First-principles data

| crystal | space group | system | method | remark | ionization potential [eV] |
|---|---|---|---|---|---|
| Ga2SeS | P63mc | sheet, 1 layer | DFT (PBE) | doubtful | 6.2 |
| Cs2YAgF6(110) | Fm-3m | film thickness 13.3 Å | rev-vdW-DF2 | - | 5.9 |
| GeSi2N4(010) | P2_1/m | film thickness 7.4 Å | DFT (PBE) | - | 5.8 |
| alpha-lithium gallium oxide(11-20) | - | film thickness 5.8 Å | HSE06@PBE | - | 7.2 |
| ZnGeBr6 | R3 | sheet, 1 layer | PBE+D3(BJ) | - | 6.9 |
| Cs2MgCdBr6(10-10) | P-3m1 | film thickness 19.7 Å | r2SCAN meta-GGA | - | 6.1 |
| In2GaAl2As5(11-20) | R3m | film thickness 6.2 Å | AM05 | - | 5.0 |
| SnGeSSe(11-20) | R3m | film thickness 6.0 Å | DFT (PBEsol) | - | 4.5 |
| Ga2TeSe | Cm | sheet, 1 layer | HSE06@PBE | doubtful | 5.7 |
| Ge3Si(11-20) | P3m1 | 10.0 Å thick hydrogen-passivated film | HSE06 hybrid DFT | - | 4.9 |
| antifluorite sodium telluride(111) | - | film thickness 4.1 Å | revPBE | - | 4.0 |
| MgZn3S2Se2(11-20) | P3m1 | film thickness 9.8 Å | HSE06@PBE | - | 6.5 |